Computed values

According to HSE06 ΔSCF on r2SCAN geometries, a metal with a share of the trapped electrons at interstitial H (charge -1; with two electrons trapped on metals) in non-crystalline InGaZnO4 formed by cooling at 270 kelvin per picosecond (remark: not checked against measurements; a learned potential made the glass; most sites may ionize in a larger cell; some sites include a lasting rearrangement of the glass; most sites are probably less stable than at charge +1) has a Zn 2p XPS BE shift variability between sites where the probed atom is Zn (1 SD, n = 7) of 0.39 eV.
At the LAK ΔSCF on r2SCAN geometries level, the nearest metal to an H on metal at an O vacancy holding one H (charge +1) in amorphous indium-zinc oxide (1:2 In:Zn) (remark: not checked against measurements; a learned potential made the glass; some sites include a lasting rearrangement of the glass) shows a Zn 2p XPS BE shift variability between sites where the probed atom is Zn (1 SD, n = 5) of 0.20 eV.
According to HSE06 ΔSCF on r2SCAN geometries, a metal with a share of the trapped electrons at interstitial H (charge -1; with two electrons trapped on metals) in amorphous gallium-zinc oxide (1:5 Ga:Zn) (remark: not checked against measurements; a learned potential made the glass; some sites may ionize in a larger cell; most sites include a lasting rearrangement of the glass; most sites are probably less stable than at charge +1) has a Zn 2p XPS BE shift variability between sites where the probed atom is Zn (1 SD, n = 12) of 0.34 eV.